First-principles data

Formula  System  Method  Remark  Defect level (+1/0) above E_v with +2% biaxial strain in the (001) plane, in the energetically preferred orientation [eV]
zinc blende BN  C substitutional on B adjacent to a Mg substitutional on B (C_B–Mg_B), most stable configuration of each charge state  HSE06  a charge isn't stable at this strain; not checked against measurements  -0.063